Simulation summary

Formula & Symmetry & Case & Method & Remark & Result & expt. \\
\hline
LuNiGa$_4$ & No. 63 & b > c > a & r²SCAN & - & cell parameter a 4.015 Å; cell parameter along the b axis 14.901 Å; unit cell dimension c 6.537 Å & - \\
PbTaS$_2$ & No. 194 & - & r²SCAN & - & cell parameter a 3.362 Å; unit cell dimension c 17.910 Å & a = 3.3 Å (hexagonal) \\
12-formula-unit anatase TiO$_2$ cell containing 2 Nd_Ti and 1 oxygen vacancy (V_O) & - & lowest-energy configuration found, zero stress, space group P1, axes of the ideal anatase cell with a ≤ b & DFT-LDA & not checked against measurements; the anatase cell is partly reconstructed & a-axis lattice constant 3.494 Å; unit-cell edge length b 3.603 Å; cell length c 11.112 Å; unit-cell volume per formula unit (V/Z) 34.65 Å3; largest departure of a unit-cell angle from 90° 5.3 degrees & - \\
LuCd$_2$ & No. 191 & - & RPBE & the lattice has imaginary phonons at 295 K in one or more functionals & cell parameter a 5.010 Å; unit cell dimension c 3.418 Å & - \\
wurtzite GaN co-doped with Sr (25% of cation sites) and Ge (25% of cation sites) & - & stress-free, Ga$_{24}$Sr$_{12}$Ge$_{12}$N$_{48}$ SQS supercell, one configuration & r²SCAN & not checked against measurements & a-axis lattice constant 3.397 Å; c-axis length 5.367 Å & - \\
polar Pca2₁ phase of Hf$_{0.5}$Zr$_{0.5}$O$_2$ with 3.12 cat.% Sr and compensating vacancies on 1.56% of O sites & - & (001) film, equibiaxial strain +1%, one SQS realization, cell contents Zr$_{16}$Hf$_{15}$SrO$_{63}$ & r²SCAN+rVV10 & not checked against measurements & a-axis lattice constant 5.314 Å; cell parameter b 5.097 Å; c-axis length 5.056 Å & - \\
Ga-doped wurtzite Al$_{0.67}$Sc$_{0.33}$N with Ga on 16.7% of cation sites & - & (0001) film, equibiaxial strain -3%, one SQS realization, cell contents Al$_{24}$Sc$_{16}$Ga$_8$N$_{48}$ & r²SCAN+rVV10 & not checked against measurements & a-axis lattice constant 3.172 Å; c-axis length 5.215 Å & - \\
wz-ZnO with Y and compensating vacancies on 8.33% and 4.17% of the cation lattice sites, respectively & - & stress-free, Zn$_{42}$Y$_4$O$_{48}$ SQS supercell, one configuration & r²SCAN & not checked against measurements & a-axis lattice constant 3.247 Å; c-axis length 5.249 Å & - \\
layered hexagonal GaN doped with 8.33 cat% Lu, held flat & - & on a wurtzite-phase (0001) template at +2% epitaxial strain, single quasirandom Ga$_{44}$Lu$_4$N$_{48}$ supercell & DFT-LDA & not checked against measurements & a-axis lattice constant 3.259 Å; c-axis length 4.815 Å & - \\
wurtzite GaN co-doped with Zn (33.3% of cation sites) and Ta (16.7% of cation sites) & - & stress-free, Ga$_{24}$Zn$_{16}$Ta$_8$N$_{48}$ SQS supercell, one configuration & GGA-PBEsol & not checked against measurements & a-axis lattice constant 3.260 Å; c-axis length 5.210 Å & - \\
layered hexagonal (held flat) AlN with Mg on 8.33% of the cation sites and Ti on 8.33% of the cation sites & - & stress-free, one quasi-random Al40Mg4Ti4N48 cell & r²SCAN+rVV10 & not checked against measurements & a-axis lattice constant 3.325 Å; c-axis length 4.165 Å & - \\
wurtzite GaN with Mg on 8.33% of the cation sites and Si on 8.33% of the cation sites & - & (0001) film at -2% biaxial strain, one quasi-random Ga40Mg4Si4N48 cell & GGA-PBEsol & not checked against measurements & a-axis lattice constant 3.112 Å; c-axis length 5.225 Å & - \\
layered hexagonal GaN doped with 16.7 cat% Lu, held flat & - & on a wurtzite-phase (0001) template at -3% epitaxial strain, single quasirandom Ga$_{40}$Lu$_8$N$_{48}$ supercell & r²SCAN & not checked against measurements & a-axis lattice constant 3.174 Å; c-axis length 5.915 Å & - \\
wurtzite GaN with Zn on 16.7% of the cation sites and Zr on 16.7% of the cation sites & - & (0001) film at 0% biaxial strain, one quasi-random Ga32Zn8Zr8N48 cell & r²SCAN+rVV10 & not checked against measurements & a-axis lattice constant 3.267 Å; c-axis length 5.213 Å & - \\
Hf-doped zinc-blende AlN (18.8% of cation sites) with 6.25% compensating cation vacancies & - & stress-free, Al$_{36}$Hf$_9$N$_{48}$ SQS supercell, one configuration & DFT-LDA & not checked against measurements & a-axis lattice constant 4.427 Å & - \\
TiO$_2$ (anatase, 8 f.u.) with Sr on 1 of the Ti sites and F on 2 of the O sites & - & energetically most favorable arrangement found, stress-free (P-42m), referred to the ideal anatase cell with a ≤ b & DFT-LDA & not checked against measurements & a-axis lattice constant 3.756 Å; unit-cell edge length b 3.756 Å; cell length c 10.411 Å; unit-cell volume per formula unit (V/Z) 36.72 Å3 & - \\